Computed values

Compound  System  Method  Work function [eV]
Ta4NbC5  (100) thin film, about 9 Å thick ({211} on the underlying cubic axes)  GGA-PBEsol  3.91